Crystal; Space group; Theory; Fermi velocity vF (rms) [×10⁶ m/s]; Electron–phonon coupling-weighted log-average phonon energy ħω_log [meV]; λ-weighted rms phonon frequency √⟨ω²⟩ [meV]; Product λ⟨ω²⟩ of electron-phonon coupling strength and mean-square phonon energy [meV²]; Median phonon energy weighted by α²F(ω)/ω [meV]; Phonon cutoff energy [meV]
TaW; Cmmm; PBEsol + SOC; 0.69; 16; 18; 120; 17; 26
YRh2Ge2; I4/mmm; r²SCAN; 0.45; 17; 20; 170; 16; 35